{"compound": "hexagonal HfSTe", "space_group": "P63mc, hexagonal", "system": "2D sheet, 1 layer", "method": "PBE", "remark": "doubtful", "E_vac − E_CBM [eV]": 5.07}